Calculated properties

- Sc3GaAl4N8 in R-3m, #166, point defect V_N^{0} (next to 3 Al and 3 Sc), 32-atom cell, from the pure elements: rev-vdW-DF2 (remark: doubtful: it includes the strain energy of another functional's geometry) formation energy 4.4 eV
- Ti4PdPt3Ge4 in P-43m, #215, point defect V_Pt^{0}, 24-atom cell, from the pure elements: DFT (LDA) (remark: doubtful: it includes the strain energy of another functional's geometry) formation energy 3.7 eV
- LuAsO4 in I4_1/amd, #141, point defect V_Lu^{0}, 48-atom cell, from the pure elements: r2SCAN+rVV10 (remark: doubtful: it includes the strain energy of another functional's geometry) formation energy 17.6 eV
- GaAlN2 in Cm, #8, point defect V_N^{0} (site 3 of 6), 24-atom cell, from the pure elements: SevenNet-0 (machine-learned potential) formation energy 5.9 eV